First-principles data

With r2SCAN+rVV10, we obtain for the reaction Hf-O + HBr → Hf-Br + H-O of one molecule with one Hf-O bond in HfAl2O5 in the amorphous state (representative Hf–O bond of 2.11 Å, attacked Hf 7-coordinated by O, leaving O bonded to 2 Al and 1 Hf at 100° and 101° to the bond, product state) (remark: a learned potential made the glass; other bonds change too; the molecule falls apart with no barrier; the attacked bond doesn't fully break) a leaving-group distance d(Hf–O_lg) at the attacked Hf of 2.46 Å, a separation between the Hf under attack and the incoming molecule's Br of 2.64 Å, an interatomic distance between the reacting molecule's Br and the migrating H of 2.67 Å and a distance of the transferred hydrogen atom from the leaving oxygen atom of 0.98 Å.
Calculations on the reaction Hf-O + HBr → Hf-Br + H-O of one molecule with one Hf-O bond in Hf2Si2O5N2 in the amorphous state (at one 2.09 Å bond picked as typical, with the attacked Hf bonded to 5 O and 2 N, and the leaving O to 3 Hf at angles of 99° and 132° to the bond, in the product) with r2SCAN+rVV10 (remark: a learned potential made the glass; other bonds change too; the molecule splits at another bond first; the attacked bond doesn't fully break) yield a leaving-group distance d(Hf–O_lg) at the attacked Hf of 2.29 Å, a separation between the Hf under attack and the incoming molecule's Br of 2.91 Å, an interatomic distance between the reacting molecule's Br and the migrating H of 3.89 Å and a distance of the transferred hydrogen atom from the leaving oxygen atom of 1.02 Å.